First-principles data

We ran r2SCAN meta-GGA on GeIrF6 (space group P3) (remark: doubtful: the cells may differ in a second way, such as a distortion that only some of them made, so their differences needn't come from the stated change) and found that its energy relative to the R-3 order is -68.95 meV/atom.
We ran DFT (PBEsol) on beryllium telluride (space group F-43m) ((111) biaxial strain, ε = +1.6%) and found that its mean electron mass is 0.35 electron masses.
We ran CHGNet 0.3.0 (machine-learned potential) on LiAg8 (space group P-3m1) (under uniaxial strain of -1.5% in the [0001] direction) and found that its volume is 17.6 Å³ per atom.
We ran r2SCAN meta-GGA on ordered Hf0.2Ti0.8C (space group R-3m) (under uniaxial strain of -3% in the [11-20] direction) and found that its volume is 10.5 Å³ per atom.
We ran PET-OMAD-S (machine-learned potential) on wolframite-type gallium orthotantalate (space group P2/c) ((010) biaxial strain, ε = -2%) and found that its volume is 10.4 Å³ per atom.
We ran r2SCAN meta-GGA on LiNaFr2Se2 (space group P-4m2) (under uniaxial strain of +3% in the [100] direction) and found that its median energy of the optical transitions is 5.939 eV, its energy relative to the unstrained cell is 2.300 meV/atom and its uniaxial stress, positive in tension is 0.730 GPa.
When AlFe2Hf (space group Fm-3m) (under uniaxial strain of -2% in the [110] direction) is calculated with r2SCAN meta-GGA, the net moment is 0.24 μB per atom.
When PbCdLi2O4 (space group P2/m) is calculated with WC, the hole mass (harmonic mean over directions) is 1.053 m_e.
When V2Ta4C3N3 (space group P3m1) is calculated with PET-OMat-S (machine-learned potential) (remark: without LO-TO splitting), the top optical phonon is 691 cm⁻¹.
When Au2Se (space group Pn-3m) is calculated with DFT (PBEsol) (remark: doubtful), the mean distance to the nearest neighbour is 2.382 Å.
When C6Br6 (space group P2_1/c) ((100) biaxial strain, ε = +1.5%) is calculated with vdW-DF-cx, the calculated smallest direct gap is 2.533 eV.
We ran SevenNet-l3i5 (machine-learned potential) on B5PAs4 (space group R3m) and found that its volume is 13.6 Å³ per atom.
We ran r²SCAN+D3(BJ) on CuAlS2 (space group P42/m) and found that its mean electron mass is 0.59 electron masses. When CuAlS2 (I-42d) is measured, the electron mass is 0.12 m_e (single crystal, exciton reflectivity analysis).
We ran rev-vdW-DF2 on SnAl2CaO6 (space group P-3m1) and found that its lowest optical phonon at the zone centre (negative if imaginary) is 110.5 cm⁻¹.
We ran r2SCAN meta-GGA on Hf5TaO12 (space group C2/m) (keeping the TaTi5O12 lattice) and found that its density of states within about 0.4 eV of the Fermi level is 0.228 states/eV per atom.
We ran HISS on RhNb8 (space group Fmmm) and found that its calculated band gap is 0.00 eV.